Calculated properties

r2SCAN+rVV10 run on K2PbCl6 in Fm-3m, no. 225 finished: V/N = 27.9 A^3/atom
r2SCAN+U run on Rb3CoF6 in C2/m, no. 12 finished: V/N = 18.5 A^3/atom